RPA+ on HSE06's orbitals run on HfO2, In migration by the vacancy mechanism, monoclinic, on Hf's site, paired with a vacancy of Hf, charge -5 (remark: The guest and the vacancy have formal charges of one sign, so they may repel, and be kept together only by the definition; this method missed its lab check) finished: migration energy barrier in the [0 0 1] direction = 3.00 eV
HSE06 hybrid DFT run on zinc-blende InP, N diffusing interstitially, +1 charge state, unpaired electrons: 2 (remark: If the spin changes on the way, to 0 unpaired electrons, the barrier in r2SCAN could be as low as 1.08 eV; If the spin changes on the way, to 0 unpaired electrons, the barrier in HSE06 could be as low as 1.18 eV) finished: migration energy barrier for 3D percolation = 1.66 eV
RPA+ on r2SCAN's orbitals run on 4H-SiC, Te–vacancy pair moving on the Si sublattice, +1 charge state, unpaired electrons: 1 (remark: The program warned of lost_moment; this method missed its lab check) finished: hopping barrier within the (0 0 1) plane = 6.24 eV
HSE06 hybrid DFT run on tetragonal SrTiO3, Cl–vacancy pair moving on the O sublattice, +3 charge state (remark: The guest and the vacancy have formal charges of one sign, so they may repel, and be kept together only by the definition) finished: migration energy (Em) for three-dimensional transport = 0.55 eV, highest saddle-point energy for solute jumps = 0.57 eV